* trigonal Te (0001) surface, 9.9 Å thick film: r2SCAN+rVV10 work function 4.73 eV; vs experiment: Te (hexagonal, P3121): work function = 4.95 eV
* SnMgNa<sub>2</sub> (10-10) surface (P6<sub>3</sub>/mmc), 13.0 Å thick film: SCAN work function 3.35 eV
* NiRuHf<sub>2</sub> (110) surface (P4/mmm), 9.1 Å thick film: RPBE work function 4.01 eV
* rhombohedral Bi (R-3m), (10-11) surface, 11.3 Å film: optB86b-vdW (remark: doubtful) work function 4.47 eV; vs experiment: Bi (R-3m): work function = 4.32 eV (photoelectric)
* alpha-MoSi<sub>2</sub> (110) surface, 4.6 Å thick film: GGA-PBE work function 4.13 eV; vs experiment: MoSi2 (I4/mmm): work function = 4.5 eV (approximate mid-value of reported values)
* ordered TiCl<sub>1.5</sub>Br<sub>1.5</sub> (R3), sheet, 1-layer-thick film: PBE+D3(BJ) (remark: doubtful) work function 5.18 eV
* SnFe<sub>3</sub> (0001) surface (P6<sub>3</sub>/mmc), 8.5 Å thick film: GGA-PBE work function 4.31 eV
* IrPt (11-20) surface (R-3m), 8.2 Å thick film: GGA-PBEsol work function 5.28 eV
* Zr<sub>3</sub>Mg, (111) film, thickness ~10 Å, Sn replacing the outermost Mg atoms: GGA-PBE work function 4.08 eV
* HfTaN2 (P-6m2), (11-20) surface, 4.5 Å film: DFT-LDA work function 4.19 eV
* Cd<sub>2</sub>Ba<sub>3</sub>Sb<sub>4</sub> (010) surface (C2/m), 7.4 Å thick film: DFT-LDA work function 3.63 eV
* Bi<sub>2</sub>In<sub>2</sub>Ni<sub>3</sub> (001) surface (C2/m), 15.7 Å thick film: GGA-PBE work function 3.89 eV